Calculated properties

Compound & Space group & Theory & Density [g/cm³] & Mean distance to the nearest neighbour [Å] & Lattice constant a [Å] & Lattice constant c [Å] & Mean distance from the Pb site to its 4 nearest neighbours [Å] \\
\hline
ordered Sn0.5Ge2.5Pb & R3m & DFT (r2SCAN) & 6.382 & 2.588 & 3.997 & 50.55 & 3.189 \\